r2SCAN+rVV10 gives Na4BiSb3Te8 in R-3m a magnitude of CQ(Sb) of 20.5 MHz and a highest nuclear quadrupole resonance frequency of antimony of 6.06 MHz.
r2SCAN+U predicts that Li4MnO6Pd in C2, #5 has an energy above the convex hull of 5 meV atom⁻¹ and a D_calc of 4.58 g/cm^3.
DFT (r2SCAN) predicts that Ag4Au5 in I4/mmm, #139 has a formation energy of 0.0 eV/atom.
DFT (r2SCAN) predicts that Li3Se6Sm2Tm in C2/m, #12 has a formation energy of -1.9 eV/atom.
DFT (r2SCAN) gives ScGaAl in P-6m2 a Sc-3d N(EF) per eV per Sc atom of 0.68, a Ga-4s N(EF) per eV per Ga atom of 0.020, a Ga-4p N(EF) per eV per Ga atom of 0.18 and an Al-3p N(EF) per eV per Al atom of 0.17.
r2SCAN+rVV10 predicts that LiScUSe4 in Imma has a me* of 5.10 m_e.
DFT (r2SCAN) gives GaN2Y3 in P63/mmc, #194 an absorptive part of the interband relative permittivity at 3 eV of 5.3 and an absorptive part of the interband relative permittivity at 5 eV of 6.2.
DFT (r2SCAN) predicts that KCrSeS in R3m has a hole eff. mass (ab plane) of 2.5 m_e and a c-axis hole effective mass of 8.3 m_e.
r2SCAN + spin-orbit coupling predicts that AsHg in R-3m, #166 has a hole-band spin splitting of 0.00 meV, a valence-band spin-splitting coefficient α of 0.00 eV Å, a conduction-electron spin splitting of 0.00 meV and a CB spin-splitting coefficient α of 0.00 eV Å.
DFT (r2SCAN) gives C3Mn2Sc4Zn3 in C2/c, #15 a ρλ along the worst axis of 298 ×10⁻¹⁶ Ω m².
r2SCAN+U predicts that CaMnF5 in P21/c has a computed Eg (direct) of 2.11 eV.
DFT (r2SCAN) predicts that CuInSe3Zr in Cmcm, #63 has a conduction-band density-of-states effective mass of 1.1 m_e, an effective density of states in the conduction band at 300 K of 2.7e+19 cm⁻³, an energy separation between the two lowest conduction bands of 0.00 eV, a mh of 0.38 m_e, a valence band DOS mass of 0.41 m_e and a NV (300 K) of 6.6e+18 cm⁻³.
hybrid DFT (HSE06) gives Ca2Ru7O18 in P-1 a computed Eg (direct) of 1.21 eV.
DFT (r2SCAN) predicts that BaK2O7Ta2 in I4/mmm, #139 has a ΔE(VB1–VB2) of 0.00 eV.
DFT (r2SCAN) gives CaGa2Pd3 in P6/mmm, #191 a volume per atom of 18 Å^3/atom.
DFT (r2SCAN) predicts that GeIrLa in I41md, #109 has a real part of the relative permittivity at 633 nm of 4.7 and an imaginary part of the dielectric function at 633 nm of 23.